First-principles data

## La₂Cu₃InP₄ (Pm, #6), temperature: 300
PET-MAD, anharmonic (SCPH), on a structure that the potential relaxed and DFT didn't results
minimum static SCPH frequency in the supercell at 300 K with a machine-learning interatomic potential: 19 1/cm
SCPH static frequency of the lowest cell-doubling phonon at 300 K with an MLIP: 19 1/cm
static SCPH frequency of the lowest zone-center optical mode (when polar) at 300 K using an MLIP: 41 1/cm
SCPH anharmonicity score at 300 K computed with a machine-learned interatomic potential: 0.32
vibrational free energy F_vib at T = 300 K (SCPH, ML potential): -30.0 meV per atom
dynamical stabilization temperature (SCPH, machine-learned potential): 0.0 K

## BaZnBe₂O₄ (P-62c, #190)
r2SCAN results
formation energy: -2.58 eV per atom

## Ba₂Cu₂HgO₄ (C2/m, #12)
an independent-particle absorption spectrum (r²SCAN, shifted to HSE06's gap) results
birefringence at 589 nm: 0.115
589 nm refractive index: 2.17
calculated offset of the absorption edge above Eg: 0.11 eV

## Mg₂CdIn (I4/mmm, #139)
r2SCAN results
volume: 21.9 Å3/atom

## Cs₂SnGeCl₆ (R3m, #160)
r²SCAN+rVV10 results
calculated density: 3.45 g cm⁻³
energy above the convex hull of competing phases: 48 meV per atom
cohesive energy: 3.34 eV per atom

## Ac₂Ni₂Br (P-6m2, #187)
PBEsol results
electrical resistivity at 300 K: 71.6 μΩ-cm

## MgTiPd₂ (Fm-3m, #225)
r2SCAN results
calculated density: 7.57 g cm⁻³
energy above the convex hull of competing phases: 28 meV per atom
cohesive energy: 4.26 eV per atom
density of states at the Fermi level: 0.75 per eV per atom

## ThPd2B2C (I4/mmm)
linear response in PBEsol results
electron-phonon coupling constant λ: 0.88